Computed values

Task: estimate the one-shot HSE06 on r2SCAN+rVV10 orbitals and geometries result for a Pca2_1 ZrO2 (111) slab in vacuum (8 cation layers) (polar axis c, with 4 H2O taken up on each face and 1 × (H⁺ taken off on the positive face and H⁺ added on the negative face) per 46 Å² cell) (remark: not checked against measurements; some molecules are loosely bound and turn easily; sensitive to the arrangement of H; the k-mesh can miss a band edge).
Answer: ionization potential E_vac − E_VBM at the positively polarized surface 7.06 eV, IP (P⁻ surface) 6.10 eV, electron affinity (positive polarization face) 1.47 eV, electron affinity χ of the negatively poled surface 0.51 eV and computed band-gap energy (counting any surface states) 5.58 eV